We ran ωB97X-D3(BJ) on the gas-phase proton-transfer reaction W(CH3)6 + HCl → W(CH3)5Cl + CH4 and found that its W-Cl distance (new bond in the first product) is 2.32 Å, its W-Cl Mayer bond order (new bond in the first product) is 1.06, its Hirshfeld charge on the W in the first product is 0.63 e, its H-C distance (new bond in the second product) is 1.10 Å and its H-C Mayer bond order (new bond in the second product) is 1.00.
We ran ωB97X-D3(BJ) on the encounter complex for gas-phase conversion of W(CH3)3Cl3 and Al(CH3)3 into W(CH3)4Cl2 and Al(CH3)2Cl by ligand exchange (spin multiplicity 1) and found that its W-Cl distance (bond that the reaction breaks) is 2.40 Å, its W-Cl Mayer bond order (bond that the reaction breaks) is 0.80, its Al-C distance (bond that the reaction breaks) is 1.98 Å, its Al-C Mayer bond order (bond that the reaction breaks) is 1.00, its W-C distance (bond that the reaction forms) is 3.90 Å and its W-C Mayer bond order (bond that the reaction forms) is 0.05.